compound	case	functional	remark	result
Si(001)–SiO₂ interface model 3	Si dangling bond (backed by two Si and one O) (charge 0; spin moment 1 μB; 0.8 Å into the Si from the interface; nearest its centre are Si at 0.0 Å, O at 1.6 Å and Si at 2.3 Å) in a stack	PBEsol on HSE06 geometries	atoms' shifts narrowly missed their lab check; one small model of the interface	O 1s ΔBE due to the defect (initial state, single atom, r = 3.7 Å from the defect centre) 0.02 eV; mean initial-state Si 2p core-level shift (CLS) in binding energy due to the defect for 3 atoms at 3.8 Å from its centre (lower in value of 2 inequivalent sets there) -0.02 eV; defect-induced ΔEB(Si 2p) (initial state, averaged over 2 atoms 3.8 Å from the defect center, higher of 2 distinct values there) 0.04 eV; O 1s ΔBE due to the defect (initial state, single atom, r = 3.8 Å from the defect centre) 0.02 eV; change in Si 2p binding energy on introducing the defect (initial-state model, 2-atom average at 3.9 Å from the defect centre) 0.01 eV; O 1s ΔBE due to the defect (initial state, single atom, r = 3.9 Å from the defect centre) -0.04 eV
monoclinic-phase (001) HfO₂ on top of a-SiO₂	O vacancy (charge 0; 0.5 Å into the monoclinic HfO2 from the interface; nearest its centre are Si at 1.7 Å, Hf at 2.1 Å and O at 2.4 Å) in a stack	PBEsol on HSE06 geometries	atoms' shifts narrowly missed their lab check; one small model of the interface	initial-state O 1s core-electron binding energy shift (ΔCEBE) induced by the defect on one atom lying 2.7 Å from its centre, the higher in value of 2 classes at that radius 0.13 eV; O 1s ΔBE due to the defect (initial state, single atom, r = 2.8 Å from the defect centre) -0.01 eV; Si 2p ΔBE due to the defect (initial state, single atom, r = 2.9 Å from the defect centre) -0.22 eV; defect-induced O 1s core-level binding energy shift (initial-state approximation, single atom at 2.9 Å from the defect centre, lower-valued of 2 groups there) -0.08 eV; initial-state O 1s core-electron binding energy shift (ΔCEBE) induced by the defect on one atom lying 2.9 Å from its centre, the higher in value of 2 classes at that radius 0.13 eV; O 1s ΔBE due to the defect (initial state, single atom, r = 3.0 Å from the defect centre) 0.11 eV